Calculations on the etch step (*O)2(*S)SiF + HF(g) → (*O)2SiF2 + *SH (HF breaking the Si-S back bond; S in place of one of the site's O neighbours) on α-cristobalite SiO2(101) with 4.9 single silanols per nm² (1.63 nm² cell) with RPBE//r2SCAN+rVV10 (remark: not checked against measurements) yield a reactant adsorption energy (negative if bound) of -0.43 eV and a ΔE_rxn from isolated reactants to product of 0.61 eV. Calculations on the reaction Si4H10(g) → Si2H5* + Si2H5* (dissociative adsorption) at the two atoms of one dimer (bare Si and bare Si) on otherwise Cl-covered Si(001)-2×1 (2.36 nm² cell) with rev-vdW-DF2//r2SCAN+rVV10 (remark: not checked against measurements) yield an adsorption energy before reaction (negative if bound) of -0.84 eV and an energy of reaction, from isolated reactants to product of -2.48 eV. Calculations on the reaction N-H* + SiH2Cl2 → N-SiH2Cl* + HCl (first ligand exchange) on β-Si3N4(0001) terminated with 6.0 NH2 and 6.0 NH groups per nm² (slab model with a 1.50 nm² lateral cell) with ωB97M-V//r2SCAN+rVV10 (remark: not checked against measurements) yield an adsorption energy before reaction (negative if bound) of -0.54 eV, an energy of reaction between isolated reactants and isolated products of 0.01 eV, an E(separated products, best site found) − E(separated reactants) of -0.08 eV, a reaction energy from separated reactants to adsorbed products, before desorption of -0.63 eV and a product desorption energy of 0.63 eV. With RPBE//r2SCAN+rVV10, we obtain for the etch step F2(g) → F (on its neighbour Si and a further Si) + F (on its neighbour Si), with the surface's Si-Si parted (the first reaction of F2 near the Ge-Si dimer bond of (*Si)2(*SiF)GeF) on Si0.5Ge0.5(100)-(2×1) slab with every dimer atom bonded to a single F (four-coordinate germanium site, initial bond distances 1.74 Å to fluorine and 2.40, 2.41 and 2.46 Å to silicon, 1.22 nm² cell) (remark: not checked against measurements; one random arrangement of the alloy) an adsorption energy before reaction (negative if bound) of 0.23 eV and a reaction energy referenced to the separated reactants of -5.21 eV.